First-principles data

compound	space group	system	method	remark	result
alpha-MoTe2	-	boron substituting for molybdenum	G0W0 from r²SCAN + r²SCAN+rVV10 relaxation energies	a charge may not be stable; not converged with the cell's size; not checked against measurements	transition level above valence band (+1/0) -0.03 eV
alpha-quartz SiO2	P3221	Al on Si's site next to interstitial Na, in its lowest form at each charge	r2SCAN	one charge would lose its carrier to a band; not checked against measurements	transition level above valence band (+1/0) -0.06 eV; pressure coefficient of the transition level's height above the valence band (+1/0) 11 meV/GPa; pressure coefficient of the transition level's depth below the conduction band (+1/0) 82 meV/GPa
2H-MoSe2	-	iridium substituting for molybdenum	DD-RSH-CAM	spin-orbit coupling matters here, and is left out; less sure for a partly filled d or f shell; a lower state may be missing	transition level above valence band (+1/0) 0.50 eV; transition level below conduction band (+1/0) 0.88 eV; transition level above valence band (0/-1) 1.12 eV; transition level below conduction band (0/-1) 0.26 eV
zincite (ZnO)	-	copper substituting for zinc paired with indium substituting for zinc, most stable geometry for each charge state	HSEsol	its two charges lie on unlike sites or axes; not checked against measurements	transition level above valence band (+1/0) 2.23 eV; pressure coefficient of the transition level's height above the valence band (+1/0) -2 meV/GPa; pressure coefficient of the transition level's depth below the conduction band (+1/0) 17 meV/GPa
InAlP2	P-4m2	interstitial Ar	DD-RSH-CAM	the carriers may be the host's own; a lower state may be missing; this method missed its lab check	transition level above valence band (+2/0) 0.62 eV; transition level below conduction band (+2/0) 1.76 eV
InGaZnO4	P2/m	W on In's site next to interstitial O, with its cations ordered, on the In site with 6 O neighbours at a mean 2.19 Å, net spin 0 μB at charge +3 and 1 μB at charge +2, in a metastable form at charge +3	DD-r²SCAN	one charge is never the lowest (negative U)	transition level above valence band (+3/+2) 2.18 eV; transition level below conduction band (+3/+2) 1.90 eV
tetragonal ZrSiO4	I4_1/amd, No. 141	interstitial palladium	DD-RSH-CAM	a lower state may be missing; less sure for a partly filled d or f shell; this method missed its lab check	transition level above valence band (+1/0) 4.77 eV; transition level below conduction band (+1/0) 3.23 eV; transition level above valence band (0/-2) 6.59 eV; transition level below conduction band (0/-2) 1.41 eV
HfZrO4	P21	interstitial N, an ordered alloy	G0W0 from r²SCAN + r²SCAN relaxation energies	a lower state may be missing; a charge may not be stable; the host's gap may be too narrow; not converged with the cell's size; not checked against measurements	transition level above valence band (+3/+2) 1.71 eV; transition level above valence band (+2/+1) 1.23 eV
alpha-Al2O3	-	interstitial tungsten, total magnetic moment 1 μB for q = +1 and 0 μB for q = 0	HISS	this method missed its lab check	transition level above valence band (+1/0) 7.06 eV; transition level below conduction band (+1/0) 2.38 eV
4H-SiC	P63mc	Si on C's site next to interstitial O, on the hexagonal site of C, net spin 0 μB at charge +2 and 1 μB at charge +1, in a metastable form at charge +1	HSE06	one charge is never the lowest (negative U)	transition level above valence band (+2/+1) 1.73 eV; transition level below conduction band (+2/+1) 1.41 eV
bixbyite In2O3	-	hafnium substituting for indium paired with an oxygen vacancy, In site with O coordination number 6 and average bond distance 2.19 Å, supercell moment 0 μB for charge +3, 1 μB for charge +2	DD-r²SCAN	the pair isn't bound at some charges	transition level above valence band (+3/+2) 2.83 eV; transition level below conduction band (+3/+2) 0.69 eV
c-BP	-	calcium substituting for boron	HSE06	not checked against measurements	transition level above valence band (0/-1) 1.42 eV; transition level below conduction band (0/-1) 0.54 eV